DFT results

DFT (r2SCAN) predicts that MgAu₂Zn₄ (R3̄m, rhombohedral) has an interband contribution to ε2 at 0.5 eV of 103, an interband contribution to ε2 at 0.75 eV of 46, an interband contribution to ε2 at 1 eV of 32, an interband contribution to ε2 at 1.25 eV of 16, an interband contribution to ε2 at 1.5 eV of 11 and an interband contribution to ε2 at 2 eV of 9.2.

DFT (r2SCAN) predicts that Ni10SnP3 (P-3m1) has an interband contribution to ε2 at 3 eV of 11 and an interband contribution to ε2 at 5 eV of 7.2.

DFT (r2SCAN) predicts that KYbS₂ (R3̄m, rhombohedral) has an interband contribution to ε2 at 3 eV of 1.6 and an interband contribution to ε2 at 5 eV of 3.7.

DFT (r2SCAN) predicts that Mg₂Pd₃Au₄ (C2/m, monoclinic) has an interband contribution to ε2 at 0.5 eV of 91, an interband contribution to ε2 at 0.75 eV of 43, an interband contribution to ε2 at 1 eV of 26, an interband contribution to ε2 at 1.25 eV of 17, an interband contribution to ε2 at 1.5 eV of 14 and an interband contribution to ε2 at 2 eV of 13.

DFT (r2SCAN) gives Sr₂Pd₄AgGa₃ (P4̄m2, tetragonal) an interband contribution to ε2 at 3 eV of 6.9 and an interband contribution to ε2 at 5 eV of 4.1.

DFT (r2SCAN) gives Hf₂PdAl (P4/nmm, tetragonal) an interband contribution to ε2 at 0.5 eV of 66, an interband contribution to ε2 at 0.75 eV of 60, an interband contribution to ε2 at 1 eV of 39, an interband contribution to ε2 at 1.25 eV of 25, an interband contribution to ε2 at 1.5 eV of 21 and an interband contribution to ε2 at 2 eV of 18.

DFT (r2SCAN) gives Zr₈Co₂Zn (C2/m, monoclinic) an interband contribution to ε2 at 3 eV of 19 and an interband contribution to ε2 at 5 eV of 8.2.

DFT (r2SCAN) predicts that CuFe₂Se₄ (Fd3̄m, cubic) has an interband contribution to ε2 at 3 eV of 8.6 and an interband contribution to ε2 at 5 eV of 3.2.

DFT (r2SCAN) gives Au₃Zn₂In₂ (C2/m, monoclinic) an interband contribution to ε2 at 3 eV of 10 and an interband contribution to ε2 at 5 eV of 3.3.

DFT (r2SCAN) gives Y4ZnInO (Cmcm) an interband contribution to ε2 at 0.5 eV of 23, an interband contribution to ε2 at 0.75 eV of 37, an interband contribution to ε2 at 1 eV of 39, an interband contribution to ε2 at 1.25 eV of 33, an interband contribution to ε2 at 1.5 eV of 22 and an interband contribution to ε2 at 2 eV of 15.

DFT (r2SCAN) gives Sr₂Pd₃ZnSb₄ (P4̄m2, tetragonal) an interband contribution to ε2 at 3 eV of 11 and an interband contribution to ε2 at 5 eV of 8.3.

r²SCAN+rVV10 predicts that La4SbS3 (Pmmm) has an interband contribution to ε2 at 0.5 eV of 28, an interband contribution to ε2 at 0.75 eV of 9.6, an interband contribution to ε2 at 1 eV of 4.7, an interband contribution to ε2 at 1.25 eV of 2.6, an interband contribution to ε2 at 1.5 eV of 2.2 and an interband contribution to ε2 at 2 eV of 2.9.